Simulation summary

crystal; space group; system; method; remark; P 2p core-level shift with respect to P_S in the -1 charge state [eV]; initial-state P 2p binding-energy shift with respect to the P_S defect with charge -1 [eV]
molybdenite (molybdenum disulphide); P63/mmc; P_{S}-V_{Mo} pair, 2H polytype, at the measured lattice, charge -3, atom: P with 3 S at 2.08 to 2.60 Å and 2 Mo at 2.47 Å, part of the defect; r²SCAN ΔSCF; "such values missed their lab check, which had only other elements; an unsure alignment"; 0.66; 0.76